Within r2SCAN+rVV10, In<sub>3</sub>Ag in Immm, #71 (remark: doubtful: it includes the strain energy of another functional's geometry) is found to have a ΔH<sub>f</sub> of 0.03 eV/atom.
Within DFT-PBEsol, ordered Sn<sub>0.4375</sub>Si<sub>0.5625</sub> in R3m, #160 is found to have a ΔH<sub>f</sub> of 0.15 eV/atom.
MoTiC<sub>2</sub> in P4/mmm, #123 was studied in DFT-PBEsol, where its ΔH<sub>f</sub> equals -0.51 eV/atom.
Mo<sub>4</sub>W<sub>2</sub>TaTi in R-3m, #166 was studied in SCAN (remark: doubtful: it includes the strain energy of another functional's geometry), where its ΔH<sub>f</sub> equals -0.15 eV/atom.
Within PET-MAD-S 1.6 (machine-learned potential), Ta<sub>3</sub>Si<sub>5</sub>Ge<sub>8</sub> in Pmm2, #25 is found to have a ΔH<sub>f</sub> of 0.46 eV/atom.
WFe2Al in Fm-3m was studied in DFT-PBE (remark: not the ground state), where its ΔH<sub>f</sub> equals -0.19 eV/atom.
Within DFT (LDA), MnMgTe<sub>2</sub> in P3m1, #156 (remark: not the ground state) is found to have a ΔH<sub>f</sub> of -0.19 eV/atom.
TaW in P4/nmm was studied in optB88-vdW (remark: doubtful: it includes the strain energy of another functional's geometry), where its ΔH<sub>f</sub> equals -0.09 eV/atom.
Within PBE+U, MnSiO<sub>3</sub> in C2/c, #15 is found to have a ΔH<sub>f</sub> of -2.78 eV/atom. Measurements on MnSiO3 (rhodonite, P-1) find a formation enthalpy of -1320.9 kJ/mol (298.15 K).
Pb3Ti2SnO9 in P4mm was studied in rSCAN (remark: doubtful: it includes the strain energy of another functional's geometry), where its ΔH<sub>f</sub> equals -2.25 eV/atom.
Within SevenNet-l3i5 (machine-learned potential), ordered MgS0.25Se0.25Te0.5 in P4/mmm, No. 123 is found to have a ΔH<sub>f</sub> of -0.98 eV/atom.
Zr<sub>3</sub>NbO<sub>8</sub> in I4/mmm, #139 was studied in DFT-PBE, where its ΔH<sub>f</sub> equals -3.06 eV/atom.
Within SevenNet-0 (machine-learned potential), Al<sub>5</sub>CuRu<sub>2</sub>IrCo in Pm, #6 is found to have a ΔH<sub>f</sub> of -0.71 eV/atom.
Within DFT-PBE, NbTaSe<sub>5</sub> in P1, #1 (remark: doubtful: it includes the strain energy of another functional's geometry) is found to have a ΔH<sub>f</sub> of -0.49 eV/atom.
Within MACE-MPA-0 (machine-learned potential), NbLi<sub>2</sub>AsO<sub>6</sub> in R3, #146 is found to have a ΔH<sub>f</sub> of -2.12 eV/atom.
Within vdW-DF-cx, Ta<sub>2</sub>CN in Imm2, #44 (remark: doubtful: it includes the strain energy of another functional's geometry) is found to have a ΔH<sub>f</sub> of -0.86 eV/atom.
Ti3C2Si in P63/mmc was studied in DFT-r2SCAN, where its ΔH<sub>f</sub> equals -0.97 eV/atom.
Ni<sub>2</sub>FeAs<sub>2</sub>O<sub>8</sub> in Cmce, #64 was studied in PBE+U, where its ΔH<sub>f</sub> equals -1.59 eV/atom.
Within DFT-PBE, AgLuO2 in I41/amd (remark: doubtful) is found to have a ΔH<sub>f</sub> of -2.10 eV/atom.
CoRuMn<sub>2</sub>Ge<sub>2</sub> in P-6m2, #187 was studied in PET-OMat-S (machine-learned potential), where its ΔH<sub>f</sub> equals -0.15 eV/atom.
MoHg7 in Fm-3m was studied in DFT-PBEsol, where its ΔH<sub>f</sub> equals 0.21 eV/atom.
Hf<sub>2</sub>PbSrO<sub>6</sub> in Fm-3m, #225 was studied in DFT-PBEsol, where its ΔH<sub>f</sub> equals -3.05 eV/atom.
GaAlPSb in Pmm2 was studied in DFT-PBEsol, where its ΔH<sub>f</sub> equals -0.23 eV/atom.
ordered Cu<sub>2</sub>Sb<sub>0.75</sub>As<sub>0.25</sub> in P4mm, #99 was studied in DFT-PBEsol, where its ΔH<sub>f</sub> equals 0.01 eV/atom.
Within LAK, ZrHf5C6 in C2/m (remark: doubtful: it includes the strain energy of another functional's geometry) is found to have a ΔH<sub>f</sub> of -1.06 eV/atom.
Sn5MgO6 in Pm was studied in PBE+D3(BJ), where its ΔH<sub>f</sub> equals -1.52 eV/atom.
Within DFT (LDA), AlCuSiSe<sub>4</sub> in I-4, #82 is found to have a ΔH<sub>f</sub> of -0.51 eV/atom.
Within DFT-PBEsol, ordered RuGe<sub>0.75</sub>Si<sub>0.25</sub> in R3, #146 is found to have a ΔH<sub>f</sub> of -0.41 eV/atom.
Ag4AsI in I4/mmm was studied in DFT (LDA), where its ΔH<sub>f</sub> equals 0.25 eV/atom.
ordered InTe0.125S0.125Se0.75 in R3m, No. 160 was studied in PBE+D3(BJ), where its ΔH<sub>f</sub> equals -0.46 eV/atom.
Al<sub>3</sub>Fe<sub>2</sub>Y in P6/mmm, #191 was studied in DFT-PBE, where its ΔH<sub>f</sub> equals -0.35 eV/atom.
WVN in P4/nmm, #129 was studied in DFT-PBEsol, where its ΔH<sub>f</sub> equals -0.48 eV/atom.